Relaxed structures from a DFT study of Sn on Pt's site at the 1/2⟨110⟩ 60° dislocation in Pt (Fm-3m)

They can include metastable forms and reference structures, such as a clean host or a free molecule. Learned potentials proposed many of the starting structures, and made any amorphous part.

The defect in the dipole's cell (Pt629Sn), relaxed in PBEsol with the first 423 atoms held:
630
Lattice="42.2779 0 -0.6929 1.1936 27.1104 0.6847 0 0 8.3149" pbc="T T T"
Pt 19.886 1.14 -0.294
Pt 26.504 3.087 -0.287
Pt 40.86 10.074 -0.264
Pt 42.398 12.442 -0.335
Pt 14.929 1.365 -0.198
Pt 28.166 5.28 -0.194
Pt 23.306 5.441 -0.23
Pt 25.012 7.633 -0.173
Pt 39.349 7.726 -0.17
Pt 31.406 2.979 -0.138
Pt 41.211 3.319 -0.053
Pt 33.006 5.25 -0.098
Pt 37.839 5.403 -0.083
Pt 29.799 7.508 -0.136
Pt 34.577 7.553 -0.115
Pt 39.685 1.034 0.012
Pt 36.293 3.096 -0.031
Pt 6.497 8.136 0.16
Pt 19.104 19.406 0.208
Pt 3.283 10.302 0.276
Pt 1.832 7.935 0.397
Pt 19.376 26.111 0.375
Pt 3.902 3.552 0.641
Pt 0.425 5.613 0.55
Pt 2.385 1.282 0.67
Pt 5.384 5.79 0.67
Pt 7.409 1.505 0.841
Pt 42.799 23.824 0.782
Pt 22.359 1.022 1.047
Pt 17.409 1.259 1.143
Pt 24.053 3.176 1.091
Pt 40.049 12.33 1.115
Pt 41.607 14.702 1.062
Pt 12.444 1.446 1.191
Pt 28.954 3.017 1.151
Pt 19.124 3.394 1.151
Pt 9.064 3.68 1.159
Pt 30.59 5.237 1.244
Pt 25.738 5.352 1.16
Pt 20.866 5.542 1.173
Pt 15.929 5.752 1.247
Pt 27.405 7.556 1.227
Pt 22.625 7.728 1.214
Pt 41.734 7.829 1.162
Pt 38.498 9.97 1.181
Pt 33.849 3.011 1.324
Pt 14.135 3.605 1.255
Pt 35.419 5.313 1.308
Pt 40.266 5.507 1.277
Pt 10.762 5.854 1.346
Pt 32.19 7.507 1.269
Pt 36.963 7.631 1.253
Pt 17.899 7.949 1.26
Pt 13.284 8.148 1.343
Pt 24.306 9.941 1.27
Pt 19.616 10.17 1.302
Pt 37.2 0.908 1.405
Pt 42.171 1.156 1.377
Pt 38.747 3.204 1.353
Pt 8.763 8.133 1.436
Pt 14.958 10.408 1.369
Pt 21.236 12.392 1.36
Pt 16.558 12.638 1.411
Pt 2.049 26.11 1.411
Pt 7.009 26.345 1.436
Pt 10.299 10.499 1.458
Pt 11.866 12.784 1.473
Pt 18.149 14.861 1.467
Pt 13.451 15.044 1.499
Pt 8.742 15.061 1.545
Pt 15.062 17.283 1.539
Pt 10.327 17.362 1.539
Pt 7.154 19.589 1.536
Pt 3.893 21.74 1.505
Pt 8.726 21.892 1.52
Pt 5.439 24.047 1.453
Pt 5.625 10.413 1.583
Pt 7.17 12.741 1.56
Pt 4.032 14.919 1.631
Pt 5.595 17.263 1.58
Pt 2.381 19.417 1.591
Pt 16.719 19.502 1.596
Pt 11.931 19.631 1.558
Pt 13.566 21.857 1.617
Pt 10.327 24.161 1.561
Pt 4.186 8.041 1.68
Pt 0.937 10.184 1.742
Pt 2.468 12.557 1.679
Pt 0.869 17.07 1.684
Pt 18.426 21.693 1.653
Pt 20.14 23.853 1.695
Pt 15.229 24.049 1.711
Pt 21.849 25.993 1.715
Pt 11.971 26.372 1.709
Pt 16.908 26.219 1.792
Pt 2.878 5.714 1.933
Pt 1.406 3.435 2.005
Pt 4.893 1.414 2.082
Pt 41.839 25.987 2.124
Pt 6.46 3.672 2.175
Pt 42.273 19.314 2.337
Pt 42.398 12.442 2.437
Pt 19.886 1.14 2.478
Pt 9.943 1.492 2.474
Pt 26.504 3.087 2.484
Pt 21.594 3.28 2.498
Pt 23.306 5.441 2.541
Pt 40.859 10.074 2.507
Pt 14.929 1.365 2.573
Pt 31.406 2.979 2.634
Pt 16.637 3.508 2.587
Pt 28.166 5.28 2.577
Pt 18.411 5.65 2.59
Pt 8.079 5.824 2.644
Pt 29.799 7.508 2.636
Pt 25.012 7.633 2.599
Pt 39.349 7.726 2.602
Pt 20.252 7.835 2.617
Pt 36.293 3.096 2.741
Pt 41.211 3.319 2.719
Pt 11.615 3.668 2.662
Pt 33.006 5.25 2.674
Pt 37.839 5.403 2.688
Pt 13.394 5.828 2.683
Pt 34.577 7.553 2.657
Pt 15.576 8.061 2.684
Pt 21.955 10.049 2.667
Pt 17.285 10.295 2.717
Pt 39.685 1.034 2.783
Pt 11.017 8.177 2.773
Pt 12.629 10.482 2.798
Pt 18.898 12.518 2.77
Pt 14.214 12.732 2.826
Pt 2.986 23.939 2.84
Pt 4.534 26.236 2.789
Pt 6.497 8.136 2.932
Pt 7.97 10.47 2.898
Pt 9.519 12.784 2.899
Pt 15.803 14.967 2.87
Pt 11.096 15.078 2.904
Pt 17.423 17.193 2.923
Pt 7.96 17.331 2.938
Pt 12.695 17.344 2.923
Pt 4.767 19.512 2.939
Pt 9.541 19.634 2.925
Pt 1.466 21.637 2.916
Pt 6.312 21.83 2.886
Pt 11.142 21.902 2.95
Pt 7.883 24.131 2.87
Pt 9.486 26.403 2.935
Pt 3.283 10.302 3.048
Pt 4.817 12.664 3.001
Pt 6.387 15.004 2.968
Pt 3.231 17.173 3.01
Pt 19.104 19.406 2.98
Pt 14.325 19.58 2.967
Pt 15.994 21.783 3.035
Pt 12.779 24.121 3.044
Pt 1.679 14.814 3.077
Pt 17.681 23.958 3.103
Pt 19.376 26.111 3.147
Pt 1.832 7.935 3.169
Pt 14.443 26.308 3.173
Pt 0.425 5.613 3.322
Pt 2.385 1.282 3.441
Pt 3.902 3.552 3.412
Pt 5.385 5.79 3.442
Pt 7.409 1.505 3.613
Pt 42.799 23.824 3.553
Pt 22.359 1.022 3.818
Pt 41.607 14.702 3.833
Pt 17.409 1.259 3.915
Pt 28.954 3.017 3.923
Pt 24.053 3.176 3.863
Pt 19.124 3.394 3.923
Pt 9.064 3.68 3.931
Pt 25.738 5.352 3.931
Pt 20.866 5.543 3.944
Pt 41.734 7.829 3.933
Pt 40.049 12.33 3.886
Pt 12.444 1.446 3.963
Pt 14.135 3.605 4.027
Pt 30.59 5.237 4.016
Pt 40.266 5.507 4.048
Pt 15.929 5.752 4.018
Pt 32.19 7.507 4.04
Pt 27.405 7.556 3.998
Pt 36.963 7.631 4.025
Pt 22.625 7.728 3.986
Pt 17.9 7.949 4.032
Pt 24.306 9.941 4.042
Pt 38.498 9.97 3.953
Pt 42.171 1.156 4.149
Pt 33.849 3.011 4.096
Pt 38.747 3.204 4.125
Pt 35.419 5.313 4.079
Pt 10.763 5.854 4.118
Pt 13.284 8.148 4.114
Pt 19.616 10.17 4.074
Pt 14.958 10.408 4.14
Pt 21.236 12.392 4.132
Pt 37.2 0.908 4.177
Pt 8.763 8.133 4.208
Pt 10.299 10.499 4.23
Pt 16.558 12.638 4.183
Pt 11.866 12.784 4.245
Pt 18.149 14.861 4.239
Pt 5.439 24.047 4.225
Pt 2.049 26.11 4.182
Pt 7.009 26.345 4.208
Pt 7.17 12.741 4.331
Pt 13.451 15.044 4.271
Pt 8.742 15.061 4.316
Pt 15.062 17.283 4.311
Pt 10.327 17.362 4.311
Pt 7.153 19.589 4.308
Pt 11.931 19.631 4.33
Pt 3.893 21.74 4.277
Pt 8.726 21.892 4.292
Pt 10.327 24.161 4.332
Pt 5.625 10.413 4.355
Pt 2.468 12.557 4.45
Pt 4.032 14.919 4.403
Pt 5.595 17.263 4.352
Pt 2.381 19.417 4.362
Pt 16.719 19.502 4.367
Pt 18.426 21.693 4.425
Pt 13.566 21.857 4.389
Pt 4.186 8.041 4.452
Pt 0.937 10.184 4.514
Pt 0.869 17.07 4.456
Pt 20.14 23.853 4.467
Pt 15.229 24.049 4.482
Pt 21.849 25.992 4.487
Pt 11.971 26.372 4.48
Pt 16.908 26.219 4.564
Pt 2.878 5.714 4.705
Pt 1.406 3.435 4.777
Pt 4.894 1.414 4.854
Pt 6.46 3.672 4.947
Pt 41.839 25.987 4.895
Pt 42.273 19.314 5.109
Pt 19.886 1.14 5.25
Pt 9.943 1.492 5.246
Pt 42.398 12.442 5.208
Pt 14.929 1.365 5.345
Pt 26.504 3.087 5.256
Pt 21.594 3.28 5.27
Pt 28.166 5.28 5.349
Pt 23.306 5.441 5.313
Pt 40.859 10.074 5.279
Pt 31.406 2.979 5.406
Pt 16.638 3.508 5.359
Pt 11.615 3.668 5.433
Pt 33.006 5.25 5.445
Pt 18.412 5.65 5.362
Pt 8.079 5.824 5.416
Pt 29.799 7.508 5.408
Pt 25.012 7.633 5.37
Pt 34.577 7.553 5.428
Pt 39.349 7.726 5.373
Pt 20.252 7.835 5.389
Pt 21.955 10.049 5.439
Pt 36.293 3.096 5.513
Pt 41.211 3.319 5.491
Pt 37.839 5.403 5.46
Pt 13.394 5.828 5.455
Pt 15.576 8.061 5.456
Pt 11.017 8.177 5.545
Pt 17.285 10.295 5.489
Pt 18.898 12.518 5.542
Pt 39.685 1.034 5.555
Pt 12.629 10.482 5.569
Pt 14.214 12.732 5.597
Pt 15.803 14.967 5.641
Pt 2.986 23.939 5.612
Pt 7.883 24.131 5.642
Pt 4.534 26.236 5.56
Pt 6.497 8.136 5.703
Pt 7.97 10.47 5.67
Pt 9.519 12.784 5.67
Pt 6.387 15.004 5.739
Pt 11.096 15.078 5.675
Pt 17.423 17.193 5.695
Pt 7.96 17.331 5.71
Pt 12.695 17.344 5.695
Pt 4.767 19.512 5.711
Pt 9.541 19.634 5.697
Pt 14.325 19.58 5.739
Pt 1.465 21.637 5.688
Pt 6.312 21.83 5.658
Pt 11.142 21.902 5.722
Pt 9.486 26.403 5.706
Pt 3.283 10.302 5.819
Pt 4.817 12.664 5.772
Pt 1.679 14.814 5.848
Pt 3.231 17.173 5.782
Pt 19.104 19.406 5.751
Pt 15.994 21.783 5.807
Pt 12.779 24.121 5.815
Pt 1.832 7.935 5.94
Pt 17.68 23.958 5.875
Pt 19.376 26.111 5.919
Pt 14.443 26.308 5.944
Pt 0.425 5.613 6.093
Pt 2.385 1.282 6.213
Pt 3.902 3.552 6.184
Pt 5.385 5.79 6.213
Pt 42.799 23.824 6.325
Pt 7.409 1.505 6.384
Pt 22.359 1.022 6.59
Pt 24.053 3.176 6.634
Pt 41.607 14.702 6.605
Pt 17.409 1.259 6.687
Pt 12.444 1.446 6.735
Pt 28.954 3.017 6.695
Pt 19.124 3.394 6.695
Pt 9.064 3.68 6.702
Pt 25.738 5.352 6.703
Pt 20.866 5.543 6.716
Pt 41.734 7.829 6.705
Pt 38.498 9.97 6.725
Pt 40.049 12.33 6.658
Pt 14.135 3.605 6.798
Pt 30.59 5.237 6.788
Pt 40.266 5.507 6.82
Pt 15.929 5.752 6.79
Pt 32.19 7.507 6.812
Pt 27.405 7.556 6.77
Pt 36.963 7.631 6.797
Pt 22.625 7.728 6.758
Pt 17.9 7.949 6.803
Pt 24.306 9.941 6.814
Pt 19.616 10.17 6.846
Pt 37.2 0.908 6.948
Pt 42.171 1.156 6.921
Pt 33.849 3.011 6.867
Pt 38.747 3.204 6.897
Pt 35.419 5.313 6.851
Pt 10.762 5.854 6.889
Pt 13.284 8.148 6.886
Pt 14.958 10.408 6.912
Pt 21.236 12.392 6.904
Pt 8.763 8.133 6.98
Pt 10.299 10.499 7.002
Pt 16.558 12.638 6.954
Pt 11.866 12.784 7.017
Pt 18.149 14.861 7.011
Pt 13.451 15.044 7.042
Pt 3.893 21.74 7.048
Pt 5.439 24.047 6.996
Pt 2.049 26.11 6.954
Pt 7.009 26.345 6.979
Pt 5.625 10.413 7.126
Pt 7.17 12.741 7.103
Pt 8.742 15.061 7.088
Pt 5.595 17.263 7.123
Pt 15.062 17.283 7.083
Pt 10.327 17.362 7.083
Pt 2.381 19.417 7.134
Pt 16.719 19.502 7.139
Pt 7.153 19.589 7.08
Pt 11.931 19.631 7.101
Pt 8.726 21.892 7.063
Pt 10.327 24.161 7.104
Pt 4.186 8.041 7.224
Pt 2.468 12.557 7.222
Pt 4.032 14.919 7.174
Pt 0.869 17.07 7.227
Pt 18.426 21.693 7.196
Pt 13.566 21.857 7.16
Pt 20.14 23.853 7.239
Pt 0.937 10.184 7.286
Pt 15.229 24.049 7.254
Pt 21.849 25.992 7.259
Pt 16.908 26.219 7.336
Pt 11.971 26.372 7.252
Pt 1.406 3.435 7.549
Pt 2.878 5.714 7.477
Pt 4.893 1.414 7.625
Pt 6.46 3.672 7.718
Pt 41.839 25.987 7.667
Pt 42.273 19.314 7.88
Pt 9.943 1.492 8.018
Pt 21.594 3.28 8.042
Pt 16.637 3.508 8.131
Pt 18.411 5.65 8.134
Pt 11.615 3.668 8.205
Pt 8.079 5.824 8.187
Pt 13.393 5.828 8.227
Pt 20.252 7.835 8.16
Pt 15.576 8.061 8.227
Pt 21.955 10.049 8.211
Pt 11.017 8.177 8.317
Pt 17.285 10.295 8.261
Pt 12.629 10.482 8.341
Pt 18.898 12.518 8.314
Pt 4.533 26.236 8.332
Pt 7.97 10.47 8.442
Pt 14.214 12.732 8.369
Pt 9.519 12.784 8.442
Pt 15.803 14.967 8.413
Pt 11.096 15.078 8.447
Pt 6.312 21.83 8.429
Pt 2.986 23.939 8.384
Pt 7.883 24.131 8.414
Pt 4.817 12.664 8.544
Pt 6.387 15.004 8.511
Pt 17.423 17.193 8.467
Pt 7.96 17.331 8.482
Pt 12.695 17.344 8.467
Pt 4.767 19.512 8.483
Pt 9.541 19.634 8.468
Pt 14.325 19.58 8.511
Pt 1.465 21.637 8.46
Pt 11.142 21.902 8.493
Pt 9.485 26.403 8.478
Pt 1.679 14.814 8.62
Pt 3.231 17.173 8.554
Pt 15.994 21.783 8.578
Pt 17.68 23.958 8.647
Pt 12.779 24.121 8.587
Pt 14.443 26.308 8.716
Pt 24.826 0.915 -0.365
Pt 29.765 0.767 -0.275
Pt 39.259 14.588 -0.26
Pt 36.135 9.88 -0.16
Pt 37.697 12.226 -0.212
Pt 26.668 9.849 -0.117
Pt 31.403 9.779 -0.119
Pt 28.279 12.091 -0.079
Pt 32.987 12.081 -0.128
Pt 29.862 14.361 -0.055
Pt 34.556 14.402 -0.141
Pt 34.73 0.805 -0.012
Pt 23.577 12.268 -0.046
Pt 25.166 14.488 0.007
Pt 31.423 16.655 -0.043
Pt 32.937 19.005 -0.016
Pt 20.489 14.738 0.06
Pt 26.755 16.718 0.053
Pt 22.102 16.959 0.118
Pt 28.387 18.983 0.101
Pt 31.099 21.321 0.117
Pt 23.803 19.183 0.165
Pt 25.822 21.381 0.184
Pt 27.616 23.533 0.177
Pt 29.298 25.694 0.244
Pt 20.869 21.595 0.251
Pt 32.724 23.494 0.305
Pt 22.616 23.74 0.271
Pt 24.328 25.874 0.28
Pt 34.348 25.658 0.593
Pt 36.348 21.351 0.751
Pt 37.838 23.591 0.778
Pt 39.354 25.863 0.752
Pt 41.308 21.529 0.869
Pt 27.291 0.828 1.03
Pt 39.896 19.207 1.014
Pt 38.444 16.842 1.138
Pt 35.342 12.136 1.223
Pt 36.909 14.481 1.19
Pt 35.228 19.003 1.249
Pt 32.249 0.743 1.267
Pt 29.035 9.794 1.27
Pt 33.77 9.808 1.252
Pt 30.632 12.059 1.286
Pt 25.926 12.164 1.321
Pt 32.211 14.341 1.294
Pt 33.752 16.667 1.289
Pt 27.513 14.401 1.364
Pt 22.827 14.61 1.42
Pt 29.088 16.652 1.398
Pt 30.662 18.97 1.435
Pt 24.427 16.831 1.475
Pt 19.767 17.081 1.525
Pt 26.099 19.069 1.53
Pt 28.379 21.311 1.517
Pt 21.463 19.299 1.578
Pt 33.679 21.32 1.609
Pt 23.325 21.486 1.607
Pt 30.127 23.484 1.553
Pt 25.104 23.624 1.608
Pt 26.808 25.768 1.627
Pt 31.798 25.654 1.747
Pt 35.286 23.481 2.025
Pt 36.848 25.734 2.111
Pt 40.328 23.707 2.186
Pt 38.856 21.429 2.253
Pt 24.826 0.914 2.406
Pt 40.791 16.959 2.446
Pt 29.762 0.767 2.497
Pt 39.259 14.588 2.512
Pt 37.547 19.101 2.493
Pt 36.135 9.878 2.612
Pt 32.989 12.063 2.646
Pt 37.696 12.225 2.56
Pt 34.558 14.396 2.63
Pt 36.101 16.729 2.604
Pt 31.401 9.774 2.653
Pt 26.667 9.852 2.654
Pt 28.278 12.093 2.692
Pt 23.578 12.269 2.725
Pt 29.863 14.352 2.716
Pt 31.424 16.636 2.73
Pt 34.725 0.8 2.758
Pt 25.167 14.491 2.779
Pt 20.488 14.737 2.831
Pt 26.754 16.722 2.826
Pt 32.937 19.002 2.754
Pt 22.1 16.956 2.89
Pt 28.398 18.986 2.859
Pt 23.792 19.182 2.94
Pt 31.009 21.293 2.854
Pt 27.604 23.527 2.947
Pt 25.814 21.385 2.954
Pt 20.866 21.594 3.023
Pt 22.613 23.739 3.043
Pt 29.288 25.695 3.02
Pt 32.684 23.467 3.081
Pt 24.327 25.873 3.052
Pt 34.329 25.645 3.362
Pt 36.361 21.351 3.521
Pt 37.84 23.593 3.548
Pt 39.353 25.864 3.522
Pt 41.308 21.529 3.64
Pt 27.29 0.827 3.802
Pt 39.895 19.207 3.786
Pt 38.444 16.842 3.911
Pt 32.249 0.743 4.037
Pt 29.034 9.794 4.042
Pt 33.77 9.808 4.027
Pt 35.342 12.137 3.995
Pt 36.909 14.48 3.961
Pt 35.232 19.002 4.003
Pt 30.632 12.059 4.059
Pt 25.926 12.164 4.093
Pt 32.213 14.342 4.056
Pt 27.513 14.402 4.136
Pt 33.755 16.67 4.059
Pt 22.827 14.61 4.192
Pt 29.089 16.654 4.165
Pt 24.429 16.832 4.249
Pt 30.668 18.966 4.185
Pt 19.767 17.081 4.297
Pt 26.108 19.069 4.284
Pt 28.382 21.31 4.291
Pt 30.122 23.48 4.326
Pt 21.465 19.3 4.351
Pt 33.724 21.322 4.369
Pt 23.326 21.487 4.381
Pt 25.104 23.624 4.382
Pt 26.807 25.768 4.4
Pt 31.797 25.651 4.516
Pt 35.306 23.491 4.793
Pt 36.856 25.739 4.881
Pt 38.859 21.426 5.026
Pt 40.33 23.707 4.957
Pt 24.826 0.915 5.178
Pt 40.791 16.959 5.217
Pt 29.764 0.768 5.268
Pt 37.697 12.226 5.332
Pt 39.259 14.587 5.284
Pt 37.541 19.1 5.267
Pt 26.668 9.85 5.425
Pt 31.403 9.778 5.425
Pt 36.135 9.88 5.384
Pt 32.986 12.08 5.419
Pt 34.555 14.402 5.401
Pt 36.101 16.732 5.375
Pt 34.732 0.806 5.53
Pt 28.279 12.093 5.463
Pt 23.576 12.268 5.496
Pt 29.863 14.359 5.487
Pt 31.426 16.646 5.499
Pt 32.942 19.004 5.518
Pt 25.165 14.487 5.55
Pt 20.489 14.738 5.603
Pt 26.757 16.717 5.598
Pt 28.402 18.983 5.631
Pt 31.141 21.322 5.582
Pt 22.102 16.96 5.662
Pt 23.806 19.184 5.713
Pt 25.824 21.382 5.724
Pt 27.615 23.532 5.718
Pt 20.869 21.595 5.795
Pt 22.616 23.74 5.816
Pt 29.299 25.691 5.795
Pt 24.329 25.874 5.824
Pt 32.732 23.496 5.856
Pt 34.351 25.661 6.135
Pt 36.361 21.348 6.294
Pt 37.845 23.592 6.32
Pt 39.357 25.864 6.294
Pt 41.308 21.529 6.412
Pt 27.292 0.829 6.573
Pt 39.896 19.207 6.558
Pt 36.908 14.482 6.733
Pt 38.443 16.843 6.682
Pt 32.253 0.746 6.809
Pt 29.035 9.794 6.813
Pt 33.769 9.812 6.797
Pt 30.632 12.066 6.831
Pt 35.341 12.14 6.767
Pt 32.207 14.364 6.834
Pt 33.758 16.674 6.832
Pt 35.22 19.004 6.785
Pt 25.922 12.155 6.865
Pt 27.506 14.386 6.907
Pt 29.088 16.652 6.94
Pt 22.826 14.61 6.964
Pt 24.43 16.832 7.019
Sn 30.653 19.048 6.967
Pt 19.768 17.082 7.069
Pt 26.118 19.068 7.061
Pt 21.465 19.3 7.122
Pt 28.369 21.327 7.064
Pt 33.71 21.326 7.149
Pt 30.154 23.466 7.092
Pt 23.332 21.488 7.151
Pt 25.112 23.625 7.153
Pt 26.811 25.77 7.171
Pt 31.805 25.657 7.288
Pt 35.309 23.49 7.565
Pt 40.33 23.706 7.73
Pt 36.859 25.738 7.654
Pt 38.857 21.427 7.798
Pt 40.791 16.959 7.989
Pt 37.538 19.103 8.037
Pt 36.101 16.733 8.148
